First-principles data

## the reaction Ir(cyclo[C(CHCH3)CHCHCHCH])(cod)* → Ir(cod)* + cyclo[C(CHCH3)CHCHCHCH]* on Ir(211), cod: 1,5-cyclooctadiene
harmonic transition-state theory on RPBE//rev-vdW-DF2 results
remark: an adsorbate's ring lies on the surface, and has nearly left its metal
log10 of the forward rate constant in s⁻¹ at 200 °C: 6.1
log10 of the forward rate constant in s⁻¹ at 300 °C: 7.3
log10 of the forward rate constant in s⁻¹ at 400 °C: 8.1

## HCOOH(ads) → CHOH(ads) + O(ads) on acetylacetonate-covered Ru(10-15) (1.8 ligands/nm²), 1.69 nm² cell, acac: acetylacetonate
harmonic transition-state theory on rev-vdW-DF2 results
remark: this method missed its lab check on clean surfaces' barriers; the barrier may be far too high, as the path may not begin at the reactant's lowest pose; the barrier may be too low, as DFT didn't follow the whole path
log10 of the forward rate constant in s⁻¹ at 200 °C: 4.3
log10 of the forward rate constant in s⁻¹ at 300 °C: 5.7
log10 of the forward rate constant in s⁻¹ at 400 °C: 6.8
log10(k_rev/s⁻¹) at 300 °C, per site at unit coverages: -0.7

## reaction MoH2(cyclo[CCHCHCHCH])(Cp)* → MoH2(Cp)* + cyclo[CCHCHCHCH]* on Mo(321)
harmonic transition-state theory on r2SCAN+rVV10//rev-vdW-DF2 results
remark: the same calculation in rev-vdW-DF2 missed its lab check on barriers; an adsorbate's ring lies on the surface, and has nearly left its metal
log10 of the forward rate constant in s⁻¹ at 200 °C: 8.3
log10 of the forward rate constant in s⁻¹ at 300 °C: 9.1
log10 of the forward rate constant in s⁻¹ at 400 °C: 9.7

## CH3OH(ads) → CH3O(ads) + H(ads) on acetylacetonate-covered Rh(111) (1.9 ligands/nm²), 1.57 nm² cell, acac: acetylacetonate
harmonic transition-state theory on rev-vdW-DF2 results
remark: this method missed its lab check on clean surfaces' barriers; the barrier may be too high, as the path starts above the reactants' lowest state
log10 of the forward rate constant in s⁻¹ at 200 °C: 4.1
log10 of the forward rate constant in s⁻¹ at 300 °C: 5.7
log10 of the forward rate constant in s⁻¹ at 400 °C: 6.9
log10(k_rev/s⁻¹) at 300 °C, per site at unit coverages: 5.9